DFT results

With r²SCAN, we obtain for an O atom (bonded to 1 In and 2 Ga; 3.31 Å from the defect) at an O vacancy holding two H (charge 0; as two H on metals; the missing O was bonded to 3 In; nearest metals In at 1.9 Å, In at 2.2 Å, In at 2.3 Å, Zn at 2.9 Å and Zn at 3.2 Å) in amorphous indium gallium zinc oxide with an atomic ratio of In:Ga:Zn = 4:2:3 (remark: not checked against measurements; a learned potential made the glass; with the core hole its sign may differ) an initial-state O 1s core-level shift (CLS) from the mean O binding energy in the defect-free film of -0.06 eV and an initial-state ΔBE(O 1s) vs. the same atom without the defect of 0.09 eV.